Computed values

WC gives tetragonal intermetallic AuCu₃Hg₄ (space group P4/mmm) (on the lattice of AuCu3Zn4) a mean density of states in a window of roughly ±0.2 eV centred on EF of 0.219 states/eV per atom.
DFT-r2SCAN gives hexagonal Zr₄InO₂Se (space group P6̄m2) a mean density of states in a window of roughly ±0.2 eV centred on EF of 0.618 states/eV per atom.
r2SCAN+D3(BJ) predicts that monoclinic P₂Te (space group P2₁/m) has a mean density of states in a window of roughly ±0.2 eV centred on EF of 0.040 states/eV per atom.
DFT-PBEsol predicts that monoclinic intermetallic Ba₂Ag₃In (space group Cm) has a mean density of states in a window of roughly ±0.2 eV centred on EF of 0.601 states/eV per atom, a Voigt–Reuss–Hill shear modulus of 14.40 GPa, a Hill-averaged Young's modulus of 38.57 GPa, a free-carrier plasma energy averaged over all directions of 2.647 eV, a ρ0λ averaged over transport directions of 30.87 10⁻¹⁶ Ω m² and a Voigt-Reuss-Hill Poisson ratio ν_VRH of 0.339.
MS2 predicts that Li5Se (space group P-62m) has a mean density of states in a window of roughly ±0.2 eV centred on EF of 0.354 states/eV per atom.
r2SCAN+rVV10 predicts that orthorhombic intermetallic Pd₅Zn (space group Cmmm) has a mean density of states in a window of roughly ±0.2 eV centred on EF of 0.973 states/eV per atom.
DFT-PBEsol predicts that tetragonal intermetallic In₃Zn₂Sn (space group P4/mmm) has a mean density of states in a window of roughly ±0.2 eV centred on EF of 0.433 states/eV per atom.
vdW-DF3-opt2 predicts that tetragonal magnesium germanide Mg₂Ge (space group P4/nmm) has a mean density of states in a window of roughly ±0.2 eV centred on EF of 0.280 states/eV per atom.
DFT-PBEsol predicts that cubic intermetallic TaAlCo₄ (space group F4̄3m) (on the lattice of TaNiCo4) has a mean density of states in a window of roughly ±0.2 eV centred on EF of 1.200 states/eV per atom.
DFT (LDA) predicts that tetragonal intermetallic RuRh₄Ti₅ (space group P4/mmm) has a mean density of states in a window of roughly ±0.2 eV centred on EF of 1.170 states/eV per atom.
SCAN predicts that tetragonal GePdNi₂Si₂ (space group P4mm) (on the lattice of PtPdNi2Si2) has a mean density of states in a window of roughly ±0.2 eV centred on EF of 0.397 states/eV per atom.
vdW-DF-cx predicts that NiAgSn8 (space group C222) has a mean density of states in a window of roughly ±0.2 eV centred on EF of 0.412 states/eV per atom.